{"compound": "Mg6TlGaN", "space_group": "F-43m, No. 216", "method": "r²SCAN+D3(BJ)", "formation energy per atom [eV per atom]": -0.32}
{"compound": "CuHg2AlSe4", "space_group": "I-4", "method": "DFT (PBEsol)", "volume [A^3/atom]": 24.7}
{"compound": "Mg4TaNbN6", "space_group": "Cm, No. 8", "system": "under an applied pressure of 5 GPa", "method": "SCAN+rVV10", "volume [A^3/atom]": 11.7}
{"compound": "ordered In0.5Ga0.5Br3", "space_group": "C2, No. 5", "method": "r²SCAN+D3(BJ)", "hole eff. mass (directional harmonic avg.) [m_e]": 1.534}
{"compound": "Ca2CdSO6", "space_group": "R-3, No. 148", "method": "CHGNet 0.3.0+D3(BJ) (machine-learned potential)", "wavenumber of the lowest-lying optical phonon at the Brillouin zone centre (negative if imaginary) [cm^-1]": 111.7}
{"compound": "beta-gallium oxide", "space_group": "C2/m, No. 12", "method": "DFT (PBEsol)", "static k value": 11.9, "experiment": "static permittivity 10 (approximate)"}
{"compound": "Nb2V2C3", "space_group": "R3m, No. 160", "method": "rev-vdW-DF2", "calculated band gap [eV]": 0.00}
{"compound": "Ti2NbIn", "space_group": "P4/mmm", "method": "PET-OMat-S (machine-learned potential)", "remark": "without LO-TO splitting", "top zone-centre optical mode [cm^-1]": 247}